First-principles data

formula  symmetry  functional  result
Ca2Pd5Bi  I4mm  r2SCAN meta-GGA  zz component of the Ca electric-field-gradient tensor in its principal axis system -1.12 ×10²¹ V/m²; η<sub>Q</sub>(Ca) 0.34; size of the Ca NMR quadrupolar coupling C<sub>Q</sub> 1.11 MHz; highest NQR transition frequency for Ca 0.234 MHz; zz component of the Bi electric-field-gradient tensor in its principal axis system 29.5 ×10²¹ V/m²; η<sub>Q</sub>(Bi) 0.00
C<sub>10</sub>H<sub>8</sub>Br<sub>2</sub>Fe  P2<sub>1</sub>  r2SCAN+rVV10  zz component of the Fe electric-field-gradient tensor in its principal axis system 12.2 ×10²¹ V/m²; η<sub>Q</sub>(Fe) 0.03